Computed values

| Compound | Symmetry | Case | Theory | Remark | Result |
|---|---|---|---|---|---|
| cubic diamond (carbon) | - | Ni on a lattice site, defect charge of +2 | PBEsol | from a small supercell, whose images affect the defect strongly | isotropic on-site force constant of Ni 32.0 eV/Å² |
| SiHI2(ads) → SiI2(ads) + H(ads) on Mo3Si(110) (Si termination, F precoverage 14.8 nm⁻²) | - | 1.35 nm² of surface per periodic cell | rev-vdW-DF2 | this method missed its lab check on clean surfaces' barriers; the surface itself rearranges; the layer rearranges into a lower form than its reference; the layer has a lower arrangement that the search missed; the layer rearranges into a higher form than its reference, and a lower one may exist; may include a further rebuilding of the surface | reverse barrier height, Eb,rev, from products at infinite separation on the surface 0.86 eV |
| cadmium(II) selenide (CdSe) | F-43m | under (111)[11-2] shear, all other stress components relaxed | r2SCAN | - | relative volume change at 42% shear strain -7.5 %; relative volume change at 45.5% shear strain -8.8 %; relative volume change at 47.2% shear strain -9.4 %; relative volume change at 49% shear strain -10.1 % |
| bare Mo(110) slab | - | O atom (in C14H20HfO; bonded to C and Hf) of reacted Hf(MeCp)2Me(OMe) (rearranged), at a coverage of 0.65/nm² | r2SCAN ΔSCF on r2SCAN+rVV10 geometries | its lab check passed, but had no case like this; other products may be lower | O 1s binding energy (referenced to the Fermi level, calibrated to one measured line) 531.32 eV |